a single W adatom on Ta(110) under 1.5% of biaxial compression
functional: r2SCAN+rVV10
remark: this method missed its lab check on metal adatoms
Eb of the adatom relative to the free atom (negative = bound): -6.524 eV

a single Cu adatom on W(110) with Ni in a quarter of its top layer
functional: r2SCAN+rVV10
remark: this method missed its lab check on metal adatoms; the added element's arrangement is assumed
Eb of the adatom relative to the free atom (negative = bound): -4.105 eV

single Cu adatom on a pseudomorphic Ni monolayer on Cu(100)
functional: RPBE
remark: the same calculation in r2SCAN+rVV10 missed its lab check on metal adatoms; the added element's arrangement is assumed
Eb of the adatom relative to the free atom (negative = bound): -2.909 eV

single Ir adatom on the Ir_0.75Cr_0.25 surface alloy on Ir(111) (alloyed in the top layer only)
functional: r2SCAN+rVV10
remark: this method missed its lab check on metal adatoms; the program warned about an electronic state; the added element's arrangement is assumed
Eb of the adatom relative to the free atom (negative = bound): -5.630 eV